Crystal, Symmetry, Case, Functional, Remark, Result
NH adsorbed on Si-terminated ZrSi2(021) (axes c < a < b), -, -, rev-vdW-DF2, -, shortest adsorbate-to-substrate N–Si bond distance 1.77 Å; shortest adsorbate-to-substrate N–Zr bond distance 2.29 Å; intramolecular N–H bond length of the adsorbed species 1.02 Å
W(110) (clean surface), -, "(cyclopentadienyl)tris(dimethylamido)hafnium adsorbed on a full inhibitor layer of acetylacetone (enol) (bound by Hacac → C5H7O2* + ½ H2; 2.7 per nm²), cell footprint 1.48 nm²", transition-state theory on rev-vdW-DF2//r²SCAN+rVV10, not checked against measurements; with estimated vibrations, log10(k_des/s⁻¹) for molecular desorption at 150 °C 12.3
amorphous-phase InGaZnO4, -, "O atom (bonded to 3 In and 1 Ga; 2.81 Å from the defect) at an O vacancy holding one H (charge -1; as H on metal; the missing O was bonded to 2 Ga and 1 Zn; nearest metals Ga at 1.9 Å, Zn at 2.5 Å, Ga at 2.9 Å, Ga at 3.1 Å and In at 3.6 Å)", HSE06 on r²SCAN geometries, "such values missed their lab check; a learned potential made the glass; metals trap two of the electrons, and in HSE06 such forms are almost never as stable as charge +1; includes a lasting rearrangement of the glass", C_Q(¹⁷O) -2.82 MHz
"Si0.5Ge0.5(100)-(2×1), with one H on each dimer atom", -, "etch step (*Si)2(*SiH)GeH + HCl(g) → (*Si)(*SiH)GeHCl + *SiH (HCl breaking the Ge-Si back bond), initial Ge site coordination: 1 H at 1.54 Å + 3 Si at 2.40/2.41/2.44 Å, A_cell = 1.22 nm²", ωB97M-V//r²SCAN+rVV10, r2SCAN+rVV10 missed its lab check on barriers; a lower path may exist; one random arrangement of the alloy; other bonds change too, "intrinsic activation energy (relative to the adsorbed reactant) 2.03 eV; relative energy of the transition state, with the separated reactants as zero 1.82 eV; reverse reaction barrier with an intermediate as the initial state 0.61 eV; overall activation barrier (maximum energy increase from any state to a subsequent one) 2.03 eV"
an isolated pair of neutral In and Cs atoms, -, "lowest electronic state found, head-on collision, by centre-of-mass energy", scalar-relativistic MP2, not checked against measurements, internuclear separation at closest approach for E = 1000 eV 0.741 Å; internuclear separation at closest approach for E = 3000 eV 0.533 Å
cubic NiAl, "Pm-3m, #221", "step along [011] on the Al-terminated (100) surface, unreconstructed, one layer high, from the vicinal (2 -1 1) surface with terraces 4.0 Å wide, second lowest-energy edge termination in PBEsol at midway chemical potentials, whose least coordinated atom is Ni with 8 neighbours, with 1 fewer Al atom per period than the crystal and its terraces would have", r²SCAN+rVV10 on rescaled PBEsol geometries, such dipoles came out smaller than the few measured ones, step dipole moment per repeat unit (positive when it reduces the work function) -0.234 D
fluorine incorporated in place of oxygen in an amorphous In-Zn-O network (In-to-Zn ratio of 5 to 1), -, "3-fold O site, pre-defect distances 1.86/1.98 Å to Zn and 2.04 Å to In", r2SCAN meta-GGA, a learned potential made the glass; not checked against measurements; one site in one model, "energy change on filling the oxygen vacancy from ½F2 (charge 0 before and +1 after, Fermi level at the conduction band edge, negative if favourable) -4.06 eV; energy change on filling the oxygen vacancy from ½F2 (charge +2 before and +1 after, Fermi level at the conduction band edge, negative if favourable) -4.47 eV"
ionizing electron–ZnCl2(AsH3) collision producing ZnCl2 + AsH3⁺ + 2e in the gas phase, -, -, B2GP-PLYP-D3(BJ)//ωB97X-D3(BJ), not checked against measurements, thermochemical threshold Eth(0 K) 10.00 eV
amorphous In-Ga-Zn oxide (In:Ga:Zn = 2:1:1), -, "Ga atom (bonded to 4 O at 1.82 to 1.97 Å), defect-free, quenched sample 7", r2SCAN meta-GGA, "such values missed their lab check; a learned potential made the glass; the sign means little, as η is near 1", ⁷¹Ga QCC (C_Q) -20.9 MHz; electric field gradient asymmetry parameter 0.99
"SiH(NMe2)3 adsorbed on a free monolayer of MoS2, with one top S in 16 missing", -, "molecular adsorbate, areal density 0.72 nm⁻²", r²SCAN+rVV10, "the gap nearly closes, so it's sensitive to the cell and method", nearest nonbonded approach of adsorbate H to surface S 2.80 Å
a-In-Zn-O (cation ratio In:Zn = 1:2), -, "O atom (bonded to 1 In and 3 Zn at 1.95 to 2.13 Å), sample 2, generated by quenching, no defect introduced", HSE06 on r²SCAN geometries, such values missed their lab check; a learned potential made the glass, C_Q(¹⁷O) 1.99 MHz
amorphous Ta2O5 with 4.7×10¹⁴ OH/cm², -, "tricarbonyl(trimethylenemethane)ruthenium adsorbed on a full inhibitor layer of acetylacetone (enol) (bound by Hacac + OH* → C5H7O2* + H2O; 3.1 per nm²), less one molecule per cell,, cell footprint 1.27 nm²", transition-state theory on optB88-vdW//r²SCAN+rVV10, not checked against measurements; one patch of a glass that a learned potential made; the slab has a lower form; with estimated vibrations, activation energy of non-dissociative desorption at 250 °C (Arrhenius) 0.96 eV; log10(k_des/s⁻¹) for molecular desorption at 150 °C 6.1; log10(k_des/s⁻¹) for molecular desorption at 250 °C 8.3; log10(k_des/s⁻¹) for molecular desorption at 350 °C 9.8
samarium-doped tetragonal HfO2 (space group P42/nmc) with Sm on 6.25% of its cation sites and compensating vacancies on 1.56% of its O sites, -, "σ = 0, single SQS configuration, Hf30Sm2O63", r2SCAN meta-GGA, "not checked against measurements; the tetragonal cell is distorted, and is tetragonal only on average", orientationally averaged ε∞ 4.70
Mo at the (11-21)[1-100] symmetric tilt grain boundary in hcp Ru, -, "substituting for Ru 3.2 Å from the boundary plane, one solute atom per 0.84 nm²", r2SCAN meta-GGA, this method missed its lab check, segregation energy ΔE_seg from a bulk Ru substitutional site (negative if bound) -0.06 eV
sixth transition state in the aqueous cleavage of the Si-N bond of SiF2-NH in the ring SiF2NH(SiH2NH)2 (a cluster model of silicon nitride) by acid hydrolysis with H3O⁺, -, "3 further explicit waters, etchant at 1 mol/L, associative path; at this point: 2 H transfers", B3LYP-D4/C-PCM, -, distance between the central Si and the leaving N 2.014 Å; magnitude of the imaginary frequency ν‡ 478 cm⁻¹
cluster of 3 Au atoms on Ir(111), -, lowest-energy structure lying parallel to the surface, r²SCAN+rVV10, -, d_min(Au-Au) in the cluster 2.72 Å; shortest bond length to surface Ir 2.69 Å; total Bader charge of the cluster -0.25 e; Hirshfeld net spin population N↑ − N↓ of the cluster 0.0 Bohr magnetons; energy to detach the cluster from the support with its shape held frozen (positive if bound) 7.19 eV
Al2O3 on Al0.25Ga0.75N(0001), -, O atom (bonded to 3 Al at 1.83 to 1.90 Å; 2.5 Å from the defect's centre; 1.3 Å into the amorphous Al2O3 from the interface at the N face (000-1) of Al0.25Ga0.75N) at an O vacancy (charge 0; 3.2 Å into the amorphous Al2O3 from the interface at the N face (000-1) of Al0.25Ga0.75N) in a stack, PBEsol ΔSCF on HSE06 geometries, atoms' shifts narrowly missed their lab check; one small model of the interface; the glass has partly ordered, "O 1s core-level shift relative to the same atom in the defect-free structure -0.04 eV; O 1s core-level shift in the initial-state approximation, with respect to the same atom in the absence of the defect 0.16 eV; screening part of the defect-induced O 1s core-level shift (same atom, with vs. without the defect) -0.20 eV"
gas-phase dissociative ionization e⁻ + TaCl5(SMe2) → TaCl4(SMe2) + Cl⁺ + 2 e⁻, -, -, r²SCAN-D4//ωB97X-D3(BJ), not checked against measurements, thermochemical threshold Eth(0 K) 16.80 eV
gas-phase dissociation Rh(MeCp)(CO)2⁺ → Rh(MeCp)(CO)⁺ + CO, -, -, ωB97M-V//ωB97X-D3(BJ), not checked against measurements; far from the other functionals, energy of dissociation at 0 K 1.58 eV
conversion of adsorbed CHCHCHCHC and adsorbed oxygen into adsorbed CCHCHCHC and adsorbed OH on Rh(111), -, -, RPBE//rev-vdW-DF2, not checked against measurements, energy of reaction with all species adsorbed separately 0.02 eV
gas-phase dissociative electron attachment e⁻ + BMe2(OEt) → BMe2 + OEt⁻, -, -, CCSD(T)//ωB97X-D3(BJ), not checked against measurements, thermochemical threshold Eth(0 K) 4.24 eV
the gas-phase dissociation GeClI⁺ → GeI + Cl⁺, -, -, ωB97M-V//ωB97X-D3(BJ), not checked against measurements, energy of dissociation at 0 K 7.49 eV
beta-Si3N4, "P63/m, #176", "interstitial carbon, charge +1, spin 1/2, about C1 symmetry, nucleus: Si with 4 N at 1.71 to 1.89 Å, 2.74 Å from the atom with the most spin", r²SCAN on HSE06 geometries, -, spin density integrated over the atom's Voronoi cell 0.021 electrons
the gas-phase dissociation Rh(CO)(NH3)⁺ → Rh(CO) + NH3⁺, -, -, ωB97M-V//ωB97X-D3(BJ), not checked against measurements; a ground state's spin is unsure, energy of dissociation at 0 K 4.60 eV
gaseous GeH(GeH3), -, name: (germyl)hydridogermanium, ωB97X-D3(BJ), -, zero-point vibrational energy (ZPVE) 0.793 eV; lowest vibrational frequency in the harmonic approximation 91 cm⁻¹; highest harmonic frequency 2158 cm⁻¹
vitreous TiSi2O6, -, "one H2 molecule, TS geometry, bottleneck site of one supercell, within a ring formed by 1 Ti, 7 Si and 8 O atoms, centred 1.78 Å from the closest atom of the undistorted network, shortest contact H···O = 2.24 Å", r²SCAN+rVV10, a learned potential made the glass, "guest harm. vib. freq. (highest, glass fixed) 4460 cm⁻¹; harmonic wavenumber ν̃ of the 2nd highest guest mode in a rigid glass matrix 660 cm⁻¹; harmonic vibrational frequency of the guest's 3rd highest mode with the glass atoms frozen 510 cm⁻¹; ω_harm of the guest (4th highest mode, fixed host) 390 cm⁻¹; ω_harm of the guest (5th highest mode, fixed host) 220 cm⁻¹"
formation of the SnCl(OH)2⁺/Cl⁻ ion pair in electron collisions with free SnCl2(OH)2 molecules, -, -, CCSD(T)//ωB97X-D3(BJ), not checked against measurements, thermochemical threshold Eth(0 K) 8.44 eV
"MoF6 + Si2H6 → Mo(SiH3)F5 + SiH3F (silylation, gas phase)", -, -, r²SCAN-D4//ωB97X-D3(BJ), not checked against measurements, enthalpy of the singlet transition state relative to the separated reactants at 298 K 160.1 kJ/mol
Co(0001) (clean surface), -, "bis(cyclopentadienyl)cobalt adsorbed on a full inhibitor layer of acetylacetone (enol) (bound by Hacac → C5H7O2* + ½ H2; 2.7 per nm²), less one molecule per cell,, lateral cell area 1.47 nm², under 10 Pa of gas", transition-state theory on optB88-vdW//r²SCAN+rVV10, not checked against measurements; with estimated vibrations, "log10 θeq of the intact molecule at 250 °C, neglecting reactions -2.0"
reaction Ir(acac)(CO)2* → Ir(CO)2* + acac* on Al/Ir-terminated IrAl(110), -, acac: acetylacetonate, RPBE//rev-vdW-DF2, DFT didn't follow the whole path, activation barrier relative to the adsorbed reactant 1.48 eV; transition-state energy referenced to the vapor-phase reactant 0.57 eV
isolated slab with 3 metal-atom layers built from bulk ferroelectric Pca21 HfO2 in the (001) orientation, -, "c-axis polarization, per 26 Å² cell: 1 extra F⁻ on the positive side, 1 F in place of O on the negative side", one-shot HSE06 on r²SCAN+rVV10 orbitals and geometries, not checked against measurements; the k-mesh can miss a band edge, ionisation potential at the positive polar surface 6.89 eV; ionisation energy at the polarisation's negative face 8.26 eV; EA of the positively polarized surface 2.01 eV; E_vac − E_CBM at the negative polar face 3.38 eV; theoretical bandgap energy (counting any surface states) 4.9 eV
amorphous In-Ga-Zn oxide (In:Ga:Zn = 5:1:6), -, "H atom (of a hydroxyl; nearest O at 0.994 and 1.73 Å; its O has In at 2.14 Å (which has 5 O), In at 2.20 Å (6 O), Zn at 2.47 Å (5 O)) at interstitial H (charge +1; as a hydroxyl; nearest metals In at 2.5 Å, In at 2.7 Å, In at 2.7 Å, Zn at 2.8 Å and Zn at 3.0 Å)", r2SCAN meta-GGA, "such values missed their lab check, which had only other elements; a learned potential made the glass", quadrupolar coupling C_Q(²H) 0.207 MHz; electric field gradient asymmetry parameter 0.09